Simulation summary

Crystal & Symmetry & Functional & Result & lab value \\
\hline
triclinic (AsH$_3$)(H$_2$S)$_7$(As$_4$S$_4$)$_4$ & P1, #1 & r2SCAN+rVV10, without spin-orbit coupling, over all directions & effective mass of electrons 2.21 mₑ & - \\
Fe3Si4O10(OH)2 & P1 & r2SCAN+U+rVV10 & formation energy -2.37 eV/atom & Fe3Si4O10(OH)2 (Fe-talc): formation enthalpy -4799 kJ/mol (298 K) \\